Computed values

Within GGA-PBEsol, a neutral Se interstitial in ordered Mg$_{0.125}$Zn$_{0.875}$S$_{0.5}$Se$_{0.5}$ (P1) (32-atom supercell, referenced to the pure elements) is found to have a formation enthalpy of 1.8 eV.

a KHO(0 1 0) slab (P2$_{1}$/c) (5.9 Å thick film) was studied in r²SCAN, where its distance between the top and bottom atomic planes of the slab equals 5.471 Å and its minimum nearest-neighbour distance equals 0.962 Å.

an Y$_{2}$Au$_{2}$Bi(1 0 0) slab (P4/mbm) (11.8 Å thick film) was studied in MS-PBEl, where its mean density of states in a window of roughly ±0.2 eV centred on E$_{F}$ equals 0.639 states/eV per atom.

Within GGA-PBEsol, a (100) thin film of Pd$_{7}$In (about 8 Å thick, with aluminum in place of the outermost indium) is found to have an E$_{vac}$ − E$_{F}$ of 5.1 eV.

Within PBEsol+DMFT, OsRuP$_{4}$ (P2/m) is found to have a highest long-lived on-site d-electron moment in the paramagnetic (PM) phase of 0.000 μB and a max. d-shell μ$_{inst}$ of 1.402 μB.

Within r²SCAN, a neutral Si-on-Se antisite (site 2 of 2) in Sc4SiSe3 (I4/mmm) (32-atom cell, from the pure elements) is found to have a formation enthalpy of 2.0 eV.

a CaIr$_{2}$Zn$_{4}$(1 0 1) slab (I4/mmm) (12.3 Å thick film) was studied in GGA-PBEsol, where its surface energy per unit area equals 1.6 J/m².

Within HSE, NbWMo$_{3}$ (I4mm) (remark: doubtful: it includes the strain energy of another functional's geometry) is found to have a heat of formation of -0.1 eV per atom.

Nb at the Zr position in Zr$_{2}$N$_{2}$Te (P$\bar{3}$m1) (1 in every 12 substituted) was studied in HISS, where its mean density of states in a window of roughly ±0.4 eV centred on E$_{F}$ equals 0.095 states/eV per atom.

a Sc$_{3}$PtGa$_{5}$(10$\bar{1}$0) slab (P$\bar{6}$2m) (5.7 Å thick film) was studied in r2SCAN+SOC (remark: doubtful: it includes the strain energy of another functional's geometry), where its surface energy per unit area equals 1.6 J/m².

Vanadium at the Te position (site 1 of 2) in YAgTe$_{2}$O$_{8}$ (I$\bar{4}$) (1 in every 8 substituted) was studied in GGA-PBEsol, where its substitution energy E$_{sub}$ equals -4.4 eV.

Within r2SCAN+D3(BJ), W at the Ta position in Ta$_{2}$PdS$_{6}$ (C2/m) (1 in every 6 substituted) is found to have a lattice parameter along the a axis of 11.87 Å, a unit-cell edge length b of 3.255 Å, a lattice parameter c of 9.918 Å, a mean dopant–neighbour distance over the 7 closest atoms of 2.455 Å and an atomic volume change ΔΩ/Ω$_{0}$ of -0.915 %.

Within HSE, Fe at the Zn position in ilmenite-type ZnSiO$_{3}$ (R$\bar{3}$) (1 in every 8 substituted) (remark: doubtful: it includes the strain energy of another functional's geometry) is found to have a substitution energy E$_{sub}$ of -0.1 eV.

MoPt$_{7}$N$_{16}$ (P$\bar{1}$) (widely separated impurity pair) was studied in r2SCANh (remark: doubtful: the moment doesn't fit the electron count, so bands are partly filled on this k-mesh), where its theoretical largest eigenvalue gap in the neighborhood of the Fermi level equals 0.532 eV, its theoretical energy gap between occupied and unoccupied states equals 0.000 eV, its M$_{tot}$ per cell equals 5.25 μB and its largest local spin magnetic moment μ$_{spin}$ equals 1.717 μB.

A neutral vacant Ge site in a sheet of SrGe$_{2}$As$_{2}$ (35-atom supercell, referenced to the pure elements) was studied in GGA-PBEsol, where its formation enthalpy equals 1.2 eV.

Hf at the Ta position in wolframite-type ScTaO$_{4}$ (P2/c) (1 in every 4 substituted) was studied in BEEF-vdW, where its M$_{tot}$ per cell equals 1 μB and its largest local spin magnetic moment μ$_{spin}$ equals 0.121 μB.

ordered ZnSe$_{0.5}$Te$_{0.5}$ (I$\bar{4}$2d) was studied in r2SCAN+rVV10, where its orientationally averaged effective hole mass (harmonic average) equals 0.300 m₀.

In$_{3}$BiSb$_{2}$S$_{6}$ (Cm) was studied in vdW-DF2, where its cell volume per atom equals 30 Å³ per atom.

A neutral O interstitial in MgCu6O8 (Fm-3m) (30-atom cell) was studied in r2SCAN+D3(BJ), where its mean density of states in a window of roughly ±0.4 eV centred on E$_{F}$ equals 0.479 states/eV per atom.

Within AM05, a (100) thin film of Ca$_{2}$Cu$_{2}$Ga (about 8 Å thick, with barium in place of the outermost calcium) is found to have a mean density of states in a window of roughly ±0.2 eV centred on E$_{F}$ of 0.649 states/eV per atom.

Within r²SCAN, Re at the Cu position in wurtz-stannite MgCu$_{2}$SiS$_{4}$ (1 in every 8 substituted) (remark: doubtful: differences from other cells or methods may come from unequal k-meshes, smearings or other settings) is found to have a largest local spin magnetic moment μ$_{spin}$ of 0.893 μB.

Within r2SCAN+rVV10, a neutral Mo antisite on the Pt site (site 5 of 5) in MoCoPt$_{14}$ (P4/mmm) (32-atom supercell, referenced to the pure elements) (remark: doubtful: it includes the strain energy of another functional's geometry) is found to have a formation enthalpy of -0.9 eV.

Within PET-OMat-S (machine-learned potential), HfNb$_{2}$VN$_{4}$ (P3m1) is found to have a frequency of the lowest Γ-point optical mode (negative values denote imaginary frequencies) of 88.90 cm⁻¹.

A neutral vacant Zr site (site 2 of 3) in HfZr$_{3}$VN$_{5}$ (I4mm) (50-atom simulation cell) was studied in HISS (remark: not the ground state), where its M$_{tot}$ per cell equals 13.37 μB and its largest local spin magnetic moment μ$_{spin}$ equals 2.236 μB.